Relaxed structures from a DFT study of these cases:
- an O vacancy with added Se near the interface of amorphous Al2O3 on amorphous InGaZnO4
- an O vacancy near the interface of amorphous Al2O3 on amorphous InGaZnO4

They can include metastable forms and reference structures, such as a clean host or a free molecule. Learned potentials proposed many of the starting structures, and made any amorphous part.

A periodic cell (Al52Ga20In20O157SeZn20, charge +3, net moment 1 μB), relaxed in r2SCAN:
270
Lattice="11 0 0 0 11 0 0 0 25.6374" pbc="T T T"
O 7.559 9.518 0.209
Ga 8.319 3.773 0.281
O 0.297 9.944 0.25
In 2.608 3.953 0.522
O 5.686 7.203 0.624
Zn 3.603 0.484 0.711
Zn 7.009 0.305 0.758
Ga 5.713 5.315 1.042
In 9.406 9.13 0.981
O 5.851 3.274 1.149
O 9.023 5.308 1.132
In 3.601 7.539 1.101
In 10.982 6.171 1.203
O 1.423 7.742 1.164
O 3.861 5.388 1.403
O 9.122 2.643 1.535
Zn 10.997 2.936 1.649
O 3.244 2.171 1.748
O 0.482 1.01 1.771
O 3.281 9.881 1.76
Zn 1.414 9.646 1.875
O 1 4.466 2.203
O 8.715 10.712 2.331
O 5.72 0.323 2.37
Ga 5.47 2.16 2.496
O 9.597 7.608 2.471
O 6.392 5.637 2.819
Zn 8.413 5.908 2.902
Ga 10.297 0.364 2.997
O 4.289 7.775 3.114
Zn 8.643 2.957 3.336
Ga 2.743 2.049 3.507
O 0.289 9.768 3.492
In 4.211 9.938 3.634
O 6.956 2.226 3.69
O 0.919 6.74 3.681
Zn 4.874 4.841 3.846
In 7.322 0.055 4.02
O 4.468 2.804 3.961
Ga 1.33 4.924 3.988
Ga 10.59 8.015 3.967
Zn 2.743 7.222 4.108
In 6.082 7.447 4.224
O 9.374 4.462 4.279
O 9.927 1.526 4.364
O 2.855 0.462 4.481
O 1.557 3.039 4.455
O 6.005 9.526 4.546
O 3.137 5.316 4.599
O 8.038 6.959 4.807
Zn 1.452 10.042 5.056
O 2.891 8.789 5.241
Zn 10.723 3.216 5.315
O 8.68 10.07 5.344
Ga 5.833 2.619 5.367
O 6.184 4.441 5.384
O 10.631 8.167 5.783
O 6.785 1.153 5.913
O 0.744 4.917 5.923
In 8.221 5.087 5.887
O 5.328 7.013 6.108
In 9.727 0.561 6.306
In 2.691 4.098 6.398
Zn 2.834 0.973 6.485
In 8.609 8.276 6.496
O 4.352 2.691 6.647
O 0.691 10.752 6.69
Zn 0.158 6.519 6.779
In 3.554 7.652 6.929
O 9.838 2.61 6.97
Zn 5.678 5.406 7.164
O 4.209 10.77 7.234
O 1.846 2.427 7.351
O 9.249 6.335 7.355
In 6.374 10.805 7.382
O 7.354 4.354 7.709
O 3.625 5.503 7.678
O 1.528 7.613 7.718
O 7.098 8.911 7.786
Ga 0.708 9.276 7.807
O 8.482 0.424 8.026
Ga 4.406 2.258 8.444
In 8.051 2.497 8.395
In 0.238 2.944 8.579
O 6.121 1.633 8.688
O 10.062 9.023 8.665
O 4.046 8.355 8.835
Zn 8.432 5.448 8.984
Ga 3.792 10.252 8.965
O 5.856 6.084 9.213
O 1.867 9.833 9.229
In 6.149 8.117 9.433
O 3.401 1.097 9.508
O 9.394 3.736 9.546
Ga 4.163 5.394 9.483
O 4.219 3.569 9.737
Zn 2.175 7.893 9.837
In 9.322 10.775 9.836
O 10.81 1.268 9.876
O 5.511 10.18 9.938
O 1.486 3.798 10.007
Zn 1.534 0.457 10.165
O 8.337 6.972 10.233
Ga 9.977 7.852 10.157
Zn 6.243 0.995 10.536
O 0.515 6.96 10.495
O 8.118 1.336 10.643
O 3.235 6.424 10.719
Ga 2.88 2.837 10.889
O 9.782 9.329 11.328
In 9.613 2.581 11.398
In 1.202 5.255 11.5
O 2.111 1.373 11.736
O 3.103 9.07 11.737
Zn 4.672 10.214 11.825
Zn 7.678 6.511 12.004
Ga 4.225 7.344 12.042
O 5.249 1.025 12.199
O 3.077 4.139 12.196
O 5.693 8.514 12.231
Se 5.896 4.201 12.253
O 5.708 5.979 12.287
O 10.621 4.069 12.353
O 7.75 4.442 12.403
O 10.176 1.166 12.93
Ga 9.814 8.921 13.12
Ga 1.026 1.184 13.171
O 8.239 7.841 13.302
O 0.538 8.134 13.436
Ga 2.226 9.019 13.361
O 3.28 7.138 13.582
Ga 6.117 1.194 13.759
Zn 3.315 5.037 13.775
O 1.135 5.44 13.766
Ga 6.61 8.58 13.872
O 7.636 2.205 14.018
O 1.531 10.656 13.994
Al 0.137 3.998 14.081
Al 7.968 3.956 14.139
O 1.134 2.583 14.304
O 6.478 10.382 14.335
O 9.559 9.908 14.622
Al 0.729 6.882 14.691
In 9.339 1.011 14.896
O 9.549 3.85 14.872
O 7.428 5.448 14.995
O 3.147 9.154 15.065
O 5.752 7.605 15.294
O 4.122 5.659 15.448
Al 3.673 7.481 15.44
O 5.364 1.417 15.481
O 10.206 7.123 15.52
Al 2.024 10.366 15.749
O 3.085 3.43 15.853
Al 5.837 5.709 15.857
O 1.989 6.772 15.882
Al 8.641 6.427 16.028
Al 6.279 10.979 16.049
Al 1.424 2.498 16.111
Al 9.88 8.895 16.053
O 0.686 4.257 16.179
O 2.281 0.985 16.321
Al 2.402 5.037 16.28
O 7.979 0.264 16.401
O 10.588 1.883 16.431
O 8.234 8.18 16.371
O 0.507 9.575 16.415
Al 4.598 2.737 16.45
Al 9.892 3.574 16.741
O 5.817 4.047 16.659
O 5.539 9.672 16.889
Al 6.57 8.177 17.001
O 8.954 5.122 17.185
O 8.14 2.797 17.265
O 6.689 6.337 17.372
O 3.979 7.612 17.365
Al 7.313 4.303 17.623
O 2.751 10.114 17.657
Al 7.994 1.182 17.909
Al 4.197 9.252 17.939
O 4.302 1.948 17.973
O 2.57 5.176 18.003
O 1.566 2.568 18.104
Al 0.993 9.551 18.145
Al 2.653 1.033 18.189
Al 2.762 6.855 18.451
O 6.494 0.525 18.599
O 10.347 3.487 18.561
O 1.411 7.931 18.646
O 10.223 9.077 18.634
Al 10.952 1.787 18.771
Al 1.176 4.282 18.755
O 6.807 8.455 18.759
O 0.932 0.197 18.864
O 9.401 0.834 18.872
O 0.139 5.728 18.915
Al 7.248 6.745 19.206
O 7.498 4.715 19.338
Al 9.485 5.024 19.283
Al 10.722 7.414 19.343
O 8.976 6.802 19.386
Al 5.136 1.485 19.508
O 4.59 9.302 19.683
Al 9.521 10.284 19.725
Al 6.414 9.918 19.846
O 3.384 0.825 19.906
O 3.497 6.732 20.043
O 1.894 4.246 20.434
O 5.978 6.355 20.377
O 0.516 1.907 20.516
O 6.027 2.775 20.467
O 8.021 10.181 20.543
Al 1.024 0.184 20.781
Al 6.174 4.592 20.82
Al 4.894 7.728 20.826
O 5.625 0.324 20.885
O 2.084 9.737 20.869
O 9.823 4.679 20.995
Al 3.787 10.411 21.009
Al 2.986 5.465 21.147
O 0.138 7.446 21.064
O 10.486 10.376 21.142
O 6.264 8.752 21.486
Al 1.339 2.991 21.565
O 4.418 4.545 21.663
Al 6.639 1.641 21.843
Al 1.69 8.169 21.818
Al 0.107 5.764 21.887
O 3.656 8.314 22.04
O 1.88 6.298 22.237
Al 7.634 9.616 22.181
O 8.297 2.34 22.274
O 7.22 4.85 22.313
Al 8.896 4.185 22.428
O 2.737 2.443 22.544
O 1.053 0.464 22.589
O 0.503 4.001 22.702
O 3.919 10.945 22.789
Al 4.179 3.359 22.949
Al 10.648 10.25 22.928
O 7.03 0.109 23.035
O 9.105 9.089 23.034
O 5.637 2.38 23.148
O 9.811 5.924 23.138
O 0.807 8.866 23.309
Al 2.525 0.849 23.356
O 5.055 6.47 23.547
Al 6.609 5.789 23.695
Al 4.172 7.938 23.664
Al 9.314 7.462 23.783
Al 5.396 10.854 23.782
Al 8.73 1.718 23.895
O 10.043 0.556 24.228
O 9.359 3.537 24.227
O 7.606 7.19 24.202
O 5.381 9.146 24.262
Al 0.135 3.973 24.384
O 4.091 3.5 24.711
O 2.868 8.084 24.809
O 2.202 0.547 25.019
Al 5.74 2.644 25.029
Al 1.077 8.407 25.038
O 6.739 4.651 25.09
O 7.517 1.975 25.187
O 10.307 7.673 25.244
Al 6.574 8.245 25.2
O 5.226 0.825 25.271
O 1.031 5.19 25.261
O 0.673 2.616 25.383
Al 0.494 0.778 25.526

A periodic cell (Al52Ga20In20O157SeZn20, charge +4, net moment 2 μB), relaxed in r2SCAN:
270
Lattice="11 0 0 0 11 0 0 0 25.6374" pbc="T T T"
O 7.559 9.482 0.244
Ga 8.306 3.738 0.299
O 0.266 9.922 0.265
In 2.596 3.953 0.497
O 5.67 7.187 0.637
Zn 6.984 0.266 0.724
Zn 3.571 0.517 0.684
Ga 5.713 5.31 1.047
In 9.396 9.091 1.037
O 8.973 5.317 1.077
In 10.938 6.15 1.149
In 3.572 7.497 1.118
O 5.88 3.257 1.168
O 1.393 7.719 1.178
O 3.861 5.359 1.409
O 9.108 2.654 1.606
Zn 0.001 2.925 1.637
O 3.148 2.19 1.672
O 3.279 9.887 1.724
O 0.445 0.996 1.763
Zn 1.413 9.635 1.863
O 0.921 4.512 2.193
O 5.776 0.298 2.406
O 8.711 10.662 2.41
Ga 5.683 2.14 2.535
O 9.578 7.56 2.545
O 6.396 5.626 2.85
Zn 8.42 5.83 2.894
Ga 10.287 0.369 3.012
O 4.28 7.743 3.126
Ga 2.811 2.055 3.442
Zn 8.784 2.948 3.46
O 0.276 9.759 3.478
In 4.212 9.929 3.573
O 7.08 2.18 3.782
Zn 4.902 4.781 3.84
O 0.972 6.766 3.79
O 4.55 2.764 3.895
Ga 1.273 4.928 3.973
Ga 10.626 8.012 3.996
In 7.308 10.958 4.076
O 9.353 4.591 4.239
Zn 2.809 7.176 4.242
O 1.613 3.06 4.348
In 6.028 7.384 4.289
O 2.882 0.493 4.444
O 10.03 1.505 4.443
O 3.158 5.255 4.572
O 5.941 9.463 4.598
O 7.908 6.969 5.037
Zn 1.431 10.174 4.988
O 2.861 8.898 5.123
Ga 5.828 2.55 5.386
O 8.649 10.044 5.447
O 6.169 4.375 5.466
Zn 0.082 2.942 5.572
O 10.63 8.19 5.822
O 6.711 1.043 5.934
O 0.798 4.894 5.934
In 8.284 5.054 5.929
O 5.045 6.92 6.136
In 2.757 4.055 6.302
In 9.668 0.555 6.371
Zn 2.868 0.959 6.503
O 4.247 2.437 6.548
In 8.617 8.265 6.609
Zn 0.264 6.546 6.718
O 0.668 10.768 6.669
In 3.786 8.331 6.897
O 9.752 2.623 7.013
O 1.577 2.432 7.06
Zn 5.69 5.429 7.216
O 4.153 10.515 7.225
O 9.375 6.338 7.393
In 6.363 10.846 7.535
O 1.7 7.695 7.62
O 7.402 4.442 7.77
Ga 0.715 9.283 7.755
O 7.029 8.892 7.877
O 3.975 4.579 7.977
O 8.429 0.44 8.107
Ga 4.421 2.632 8.443
In 8.073 2.563 8.459
O 6.079 1.807 8.627
In 0.248 2.976 8.617
O 10.075 9.073 8.644
Zn 8.538 5.514 8.997
O 4.088 8.422 8.992
Ga 3.77 10.374 9.063
O 1.879 9.859 9.213
O 3.32 1.286 9.289
O 5.851 6.156 9.257
O 9.46 3.812 9.58
Zn 2.216 7.805 9.643
In 6.173 8.167 9.619
Ga 4.32 5.274 9.706
O 10.81 1.294 9.82
O 1.68 3.836 9.867
O 5.513 10.378 9.926
In 9.318 10.872 9.914
Zn 1.493 0.482 10.109
Ga 9.998 7.915 10.132
O 4.535 3.473 10.233
O 8.36 7.031 10.249
O 0.531 6.973 10.391
Zn 6.136 1.264 10.518
O 8.056 1.466 10.609
O 3.242 6.396 10.722
Ga 2.886 2.804 10.936
O 9.796 9.381 11.318
In 1.188 5.262 11.409
In 9.376 2.786 11.535
O 2.141 1.303 11.702
O 3.145 9.161 11.784
Zn 4.719 10.289 11.851
Zn 7.883 6.308 12.027
Ga 4.145 7.464 11.99
O 5.738 8.483 12.042
O 5.228 1.107 12.214
O 5.738 5.903 12.197
O 10.854 3.937 12.297
O 2.825 4.101 12.273
O 8.098 4.423 12.374
Se 5.487 4.261 12.632
O 10.123 1.206 12.884
Ga 0.978 1.225 13.112
Ga 9.807 8.943 13.117
O 8.248 7.832 13.217
O 0.528 8.162 13.42
Ga 2.183 9.096 13.362
O 3.31 7.154 13.555
Ga 6.159 1.201 13.746
Zn 3.177 5.135 13.771
O 1.08 5.511 13.751
Ga 6.623 8.544 13.788
O 7.646 2.236 13.985
O 1.48 10.707 13.988
Al 0.2 4.001 14.071
Al 8.033 3.992 14.084
O 1.155 2.561 14.307
O 6.437 10.353 14.252
O 9.536 9.924 14.61
Al 0.697 6.924 14.711
O 9.596 3.828 14.841
In 9.359 1.038 14.888
O 7.434 5.465 14.944
O 3.117 9.173 15.038
O 5.741 7.615 15.216
O 5.371 1.412 15.447
O 4.114 5.68 15.443
Al 3.672 7.505 15.43
O 10.179 7.159 15.536
Al 2.008 10.393 15.744
O 3.099 3.441 15.848
Al 5.838 5.705 15.826
O 1.991 6.784 15.862
Al 8.608 6.45 16.042
Al 6.264 10.953 15.994
Al 1.444 2.501 16.108
Al 9.853 8.93 16.07
O 0.707 4.26 16.155
O 2.312 0.996 16.32
Al 2.415 5.046 16.289
O 8.201 8.215 16.339
O 7.957 0.258 16.352
O 10.604 1.878 16.429
Al 4.604 2.729 16.437
O 0.496 9.596 16.396
O 5.828 4.044 16.619
Al 9.907 3.574 16.718
O 5.516 9.67 16.853
Al 6.55 8.188 16.98
O 8.943 5.106 17.145
O 8.146 2.771 17.236
O 6.7 6.355 17.313
O 3.983 7.62 17.352
Al 7.32 4.27 17.596
O 2.744 10.11 17.641
Al 7.981 1.157 17.881
Al 4.193 9.26 17.938
O 4.316 1.948 17.962
O 2.569 5.184 18.008
O 1.568 2.571 18.096
Al 0.989 9.551 18.127
Al 2.658 1.037 18.187
O 10.341 3.484 18.541
Al 2.765 6.862 18.453
O 6.492 0.505 18.593
O 1.404 7.93 18.626
O 10.208 9.071 18.591
Al 10.943 1.779 18.748
O 6.783 8.45 18.738
O 0.93 0.193 18.849
O 9.393 0.812 18.839
Al 1.174 4.279 18.756
O 0.13 5.722 18.898
Al 7.234 6.739 19.185
O 7.483 4.716 19.302
Al 9.476 5.019 19.268
O 8.966 6.799 19.343
Al 10.715 7.408 19.322
Al 5.142 1.479 19.502
O 4.579 9.299 19.68
Al 9.509 10.27 19.705
Al 6.405 9.909 19.842
O 3.389 0.823 19.893
O 3.485 6.732 20.049
O 1.883 4.239 20.433
O 5.968 6.348 20.359
O 0.502 1.899 20.496
O 6.026 2.771 20.461
O 8.014 10.163 20.533
Al 1.008 0.174 20.766
Al 6.162 4.587 20.813
Al 4.884 7.72 20.834
O 5.623 0.319 20.882
O 2.079 9.734 20.864
O 9.798 4.687 20.982
O 0.13 7.441 21.044
Al 3.779 10.412 21.005
O 10.476 10.351 21.122
Al 2.973 5.458 21.15
O 6.253 8.744 21.481
Al 1.321 2.978 21.556
O 4.408 4.535 21.662
Al 6.634 1.635 21.839
Al 1.68 8.162 21.814
Al 0.089 5.761 21.877
O 3.642 8.306 22.048
O 1.86 6.289 22.235
Al 7.625 9.606 22.175
O 8.29 2.33 22.269
O 7.207 4.842 22.306
Al 8.886 4.178 22.423
O 2.718 2.438 22.546
O 1.029 0.459 22.57
O 0.464 3.981 22.683
O 3.907 10.943 22.786
Al 4.171 3.342 22.945
Al 10.632 10.235 22.914
O 7.024 0.098 23.037
O 9.091 9.073 23.028
O 5.631 2.363 23.148
O 9.8 5.918 23.135
Al 2.499 0.836 23.344
O 0.794 8.856 23.31
O 5.042 6.467 23.549
Al 6.59 5.771 23.695
Al 4.156 7.934 23.675
Al 9.292 7.449 23.786
Al 5.384 10.85 23.779
Al 8.721 1.705 23.888
O 10.027 0.535 24.218
O 9.337 3.524 24.23
O 7.588 7.17 24.209
O 5.372 9.142 24.273
Al 0.114 3.948 24.368
O 4.09 3.487 24.709
O 2.851 8.065 24.826
O 2.165 0.513 25.001
Al 5.741 2.649 25.03
Al 1.06 8.4 25.041
O 6.703 4.617 25.082
O 7.522 1.955 25.201
O 1.024 5.166 25.235
Al 6.56 8.226 25.208
O 5.226 0.817 25.28
O 10.283 7.663 25.253
O 0.638 2.593 25.372
Al 0.462 0.756 25.518

A periodic cell (Al52Ga20In20O157SeZn20, charge +4), relaxed in r2SCAN:
270
Lattice="11 0 0 0 11 0 0 0 25.6374" pbc="T T T"
O 7.554 9.511 0.232
Ga 8.324 3.765 0.288
O 0.292 9.938 0.263
In 2.615 3.945 0.532
Zn 3.591 0.493 0.714
O 5.695 7.202 0.658
Zn 6.987 0.294 0.753
In 9.405 9.13 0.989
Ga 5.716 5.312 1.052
In 3.603 7.53 1.109
O 5.849 3.269 1.16
O 9.029 5.295 1.157
In 10.983 6.165 1.203
O 1.423 7.739 1.181
O 3.864 5.38 1.427
O 9.12 2.635 1.554
Zn 10.998 2.927 1.648
O 0.48 1.002 1.784
O 3.222 2.17 1.767
O 3.283 9.895 1.781
Zn 1.418 9.653 1.875
O 0.988 4.455 2.234
O 5.732 0.326 2.395
O 8.726 10.697 2.373
Ga 5.495 2.16 2.514
O 9.595 7.604 2.484
O 6.392 5.632 2.846
Zn 8.406 5.921 2.906
Ga 10.302 0.37 3.021
O 4.286 7.778 3.127
Zn 8.653 2.969 3.347
Ga 2.749 2.047 3.531
O 0.298 9.769 3.503
In 4.224 9.944 3.643
O 6.97 2.237 3.719
O 0.925 6.739 3.709
Zn 4.869 4.832 3.851
In 7.33 0.054 4.04
O 4.478 2.804 3.966
Ga 1.334 4.921 4.005
Ga 10.601 8.018 3.964
Zn 2.748 7.222 4.122
In 6.067 7.44 4.242
O 9.363 4.462 4.324
O 9.948 1.534 4.4
O 2.862 0.461 4.51
O 1.583 3.034 4.522
O 3.139 5.314 4.612
O 6.017 9.515 4.551
O 8.025 6.974 4.832
Zn 1.459 10.024 5.058
O 2.902 8.783 5.263
Ga 5.832 2.611 5.381
Zn 10.709 3.237 5.351
O 6.172 4.439 5.428
O 8.688 10.104 5.394
O 10.63 8.185 5.779
O 6.76 1.129 5.919
O 0.743 4.922 5.946
In 8.201 5.114 5.905
O 5.32 7.014 6.136
In 9.751 0.584 6.349
In 2.684 4.077 6.393
Zn 2.803 0.95 6.52
In 8.617 8.303 6.504
O 4.336 2.67 6.636
O 0.733 10.775 6.697
Zn 0.174 6.547 6.767
O 9.89 2.618 7.039
In 3.554 7.665 6.96
Zn 5.661 5.406 7.195
O 4.209 10.74 7.251
O 9.261 6.367 7.364
In 6.39 10.808 7.421
O 1.919 2.451 7.504
O 7.379 4.375 7.741
O 3.576 5.508 7.673
O 1.526 7.643 7.724
O 7.093 8.894 7.797
Ga 0.723 9.308 7.834
O 8.483 0.449 8.053
Ga 4.373 2.244 8.433
In 8.075 2.524 8.441
O 10.039 9.104 8.631
O 6.116 1.666 8.667
In 0.274 2.974 8.691
O 4.039 8.318 8.904
Zn 8.467 5.474 8.983
Ga 3.826 10.222 8.983
O 5.775 6.077 9.219
O 1.882 9.847 9.245
Ga 4.077 5.398 9.475
In 6.184 8.083 9.467
O 3.487 1.049 9.559
O 9.447 3.805 9.592
O 4.196 3.571 9.712
O 10.891 1.259 9.836
Zn 2.18 7.937 9.904
O 5.586 10.155 9.908
In 9.366 10.887 9.878
O 1.564 3.887 10.144
Ga 9.858 7.938 10.095
Zn 1.609 0.503 10.159
O 8.245 7.012 10.213
O 0.412 7.058 10.406
Zn 6.21 1.036 10.509
O 8.096 1.442 10.587
O 3.122 6.323 10.793
Ga 2.952 2.877 10.957
O 9.701 9.374 11.306
In 0.957 5.386 11.439
In 9.324 2.795 11.571
O 2.14 1.436 11.749
O 3.12 9.03 11.7
Zn 4.724 10.144 11.797
Zn 7.675 6.319 12.025
Ga 4.245 7.252 12.035
O 5.261 0.957 12.178
O 5.66 5.841 12.244
O 5.714 8.421 12.152
Se 5.646 4.029 12.312
O 3.74 3.892 12.387
O 10.68 4.068 12.386
O 7.93 4.388 12.37
O 10.126 1.222 12.883
Ga 0.971 1.203 13.119
Ga 9.79 8.882 13.084
O 8.238 7.78 13.232
O 0.541 8.101 13.347
Ga 2.224 9.033 13.319
O 3.297 7.136 13.573
Ga 6.13 1.168 13.735
O 1.218 5.431 13.673
Zn 3.241 5.093 13.761
Ga 6.622 8.527 13.825
O 1.491 10.657 13.937
O 7.651 2.177 13.971
Al 0.166 4.004 14.132
Al 7.947 3.957 14.094
O 1.168 2.58 14.264
O 6.475 10.334 14.287
Al 0.754 6.878 14.635
O 9.555 9.885 14.574
In 9.335 0.999 14.868
O 9.534 3.84 14.852
O 7.418 5.451 14.956
O 3.125 9.154 15.021
O 5.75 7.596 15.259
O 5.371 1.385 15.448
O 10.212 7.103 15.435
Al 3.678 7.487 15.436
O 4.116 5.661 15.455
Al 2.004 10.366 15.71
O 3.095 3.421 15.843
Al 5.835 5.693 15.837
O 1.987 6.761 15.841
Al 8.655 6.399 15.972
Al 9.88 8.875 16.008
Al 6.281 10.939 16.006
Al 1.435 2.493 16.08
O 0.695 4.271 16.072
O 2.278 0.974 16.291
Al 2.431 5.033 16.273
O 8.245 8.146 16.338
O 7.976 0.244 16.371
O 10.593 1.884 16.384
Al 4.611 2.715 16.42
O 0.497 9.562 16.384
O 5.828 4.026 16.625
Al 9.863 3.553 16.717
O 5.542 9.649 16.868
Al 6.582 8.158 16.987
O 8.948 5.114 17.153
O 8.139 2.781 17.25
O 3.961 7.614 17.348
O 6.667 6.325 17.358
Al 7.311 4.294 17.608
O 2.748 10.107 17.63
Al 7.991 1.161 17.887
O 4.311 1.929 17.945
Al 4.197 9.251 17.928
O 2.553 5.175 17.994
O 1.563 2.571 18.07
Al 0.988 9.545 18.122
Al 2.655 1.025 18.165
Al 2.758 6.853 18.449
O 10.35 3.483 18.531
O 6.5 0.51 18.594
O 1.406 7.927 18.629
O 10.225 9.072 18.626
O 6.816 8.448 18.743
O 0.939 0.193 18.846
O 9.406 0.823 18.846
Al 10.956 1.781 18.759
Al 1.179 4.274 18.767
O 0.139 5.719 18.916
Al 7.247 6.734 19.195
O 7.501 4.708 19.323
Al 9.484 5.017 19.279
Al 10.72 7.41 19.339
O 8.977 6.792 19.375
Al 5.141 1.482 19.493
O 4.591 9.296 19.672
Al 9.522 10.279 19.715
Al 6.419 9.912 19.834
O 3.386 0.828 19.886
O 3.495 6.723 20.036
O 1.902 4.234 20.436
O 5.98 6.349 20.372
O 0.524 1.905 20.499
O 6.023 2.773 20.465
O 8.023 10.18 20.539
Al 1.031 0.177 20.769
Al 6.173 4.589 20.822
Al 4.893 7.725 20.818
O 5.62 0.32 20.878
O 2.099 9.736 20.874
O 9.823 4.671 20.992
Al 3.798 10.426 20.996
O 0.143 7.443 21.059
O 10.491 10.37 21.131
Al 2.987 5.461 21.15
O 6.262 8.749 21.479
Al 1.34 2.979 21.568
O 4.421 4.549 21.676
Al 6.634 1.638 21.843
Al 1.696 8.164 21.819
Al 0.105 5.76 21.884
O 3.656 8.279 22.046
O 1.874 6.286 22.24
Al 7.634 9.612 22.175
O 8.295 2.336 22.28
O 7.221 4.846 22.318
Al 8.898 4.178 22.429
O 1.049 0.468 22.58
O 2.739 2.438 22.551
O 0.496 3.986 22.703
O 3.92 10.936 22.787
Al 10.649 10.247 22.919
O 7.026 0.102 23.035
Al 4.179 3.357 22.957
O 9.105 9.085 23.032
O 9.813 5.919 23.14
O 5.638 2.377 23.155
O 0.809 8.865 23.313
Al 2.523 0.839 23.353
O 5.059 6.456 23.599
Al 6.617 5.78 23.707
Al 4.172 7.925 23.672
Al 9.317 7.458 23.784
Al 5.393 10.843 23.784
Al 8.726 1.71 23.899
O 10.043 0.549 24.231
O 9.359 3.531 24.24
O 7.612 7.183 24.216
O 5.38 9.137 24.272
Al 0.137 3.962 24.386
O 4.093 3.492 24.723
O 2.868 8.079 24.823
O 2.195 0.534 25.018
Al 5.741 2.637 25.035
Al 1.076 8.406 25.042
O 6.748 4.647 25.108
O 7.517 1.966 25.198
Al 6.573 8.234 25.21
O 5.223 0.815 25.279
O 1.035 5.173 25.279
O 10.308 7.668 25.253
O 0.671 2.607 25.393
Al 0.488 0.77 25.527
